Calculated properties

- Sr3Pt4Sn4 in I-43m: r²SCAN reflectance (450 nm) 49 %, reflectance (550 nm) 55 %, reflectance (633 nm) 60 %, reflectance (650 nm) 62 %
- Ba2TaAs3 in Cmcm: r²SCAN+rVV10 reflectance (450 nm) 38 %, reflectance (550 nm) 35 %, reflectance (633 nm) 36 %, reflectance (650 nm) 36 %
- Ca2Pd4ZnSn3 in P-4m2: r²SCAN reflectance (450 nm) 51 %, reflectance (550 nm) 61 %, reflectance (633 nm) 69 %, reflectance (650 nm) 70 %
- Ca8AgSn2 in C2/m: r²SCAN reflectance (450 nm) 48 %, reflectance (550 nm) 47 %, reflectance (633 nm) 50 %, reflectance (650 nm) 49 %
- TiNbSnC in P6_3mc: r²SCAN reflectance (450 nm) 51 %, reflectance (550 nm) 45 %, reflectance (633 nm) 44 %, reflectance (650 nm) 45 %
- Ba3Mg9Ag2 in Immm: r²SCAN reflectance (450 nm) 63 %, reflectance (550 nm) 66 %, reflectance (633 nm) 71 %, reflectance (650 nm) 71 %
- PtSeCl in P4_2/mmc: r²SCAN reflectance (450 nm) 46 %, reflectance (550 nm) 51 %, reflectance (633 nm) 50 %, reflectance (650 nm) 50 %
- Nb2Pd2Pt in Immm: r²SCAN reflectance (450 nm) 53 %, reflectance (550 nm) 54 %, reflectance (633 nm) 56 %, reflectance (650 nm) 56 %
- TbTc2 in P6_3/mmc: r²SCAN reflectance (450 nm) 62 %, reflectance (550 nm) 63 %, reflectance (633 nm) 64 %, reflectance (650 nm) 65 %
- MgNi3Ga2 in P6_3/mmc: r²SCAN reflectance (450 nm) 46 %, reflectance (550 nm) 52 %, reflectance (633 nm) 62 %, reflectance (650 nm) 64 %
- YNiP in P-6m2: r²SCAN reflectance (450 nm) 31 %, reflectance (550 nm) 35 %, reflectance (633 nm) 53 %, reflectance (650 nm) 54 %
- BaCd2SbP in P3m1: r²SCAN+rVV10 reflectance (450 nm) 41 %, reflectance (550 nm) 41 %, reflectance (633 nm) 42 %, reflectance (650 nm) 42 %
- Ti2GaSi in P21/m: r²SCAN reflectance (450 nm) 48 %, reflectance (550 nm) 51 %, reflectance (633 nm) 51 %, reflectance (650 nm) 50 %
- SrCaInGa in F-43m: r²SCAN reflectance (450 nm) 59 %, reflectance (550 nm) 54 %, reflectance (633 nm) 71 %, reflectance (650 nm) 72 %
- NbNiSb in Pnma: r²SCAN reflectance (450 nm) 49 %, reflectance (550 nm) 49 %, reflectance (633 nm) 51 %, reflectance (650 nm) 52 %
- ScPdCuSn in F-43m: r²SCAN reflectance (450 nm) 39 %, reflectance (550 nm) 54 %, reflectance (633 nm) 66 %, reflectance (650 nm) 66 %
- CaScPt2Ga2 in P-3m1: r²SCAN reflectance (450 nm) 46 %, reflectance (550 nm) 52 %, reflectance (633 nm) 61 %, reflectance (650 nm) 60 %
- TaNb3N in P2/m: r²SCAN reflectance (450 nm) 53 %, reflectance (550 nm) 55 %, reflectance (633 nm) 58 %, reflectance (650 nm) 59 %
- Ni3SiP in Pmc21: r²SCAN reflectance (450 nm) 51 %, reflectance (550 nm) 56 %, reflectance (633 nm) 57 %, reflectance (650 nm) 57 %
- Nd12Re5C15 in P-62m: r²SCAN reflectance (450 nm) 42 %, reflectance (550 nm) 42 %, reflectance (633 nm) 44 %, reflectance (650 nm) 44 %
- Ti2CuGa in P4/mmm: r²SCAN reflectance (450 nm) 48 %, reflectance (550 nm) 49 %, reflectance (633 nm) 48 %, reflectance (650 nm) 48 %
- Ca2Cu3P4 in Ibam: r²SCAN reflectance (450 nm) 38 %, reflectance (550 nm) 38 %, reflectance (633 nm) 35 %, reflectance (650 nm) 35 %
- Ta2Pd9Al in P4/mmm: r²SCAN reflectance (450 nm) 61 %, reflectance (550 nm) 64 %, reflectance (633 nm) 60 %, reflectance (650 nm) 60 %
- CaAlAs in Pnma: r²SCAN reflectance (450 nm) 43 %, reflectance (550 nm) 39 %, reflectance (633 nm) 38 %, reflectance (650 nm) 38 %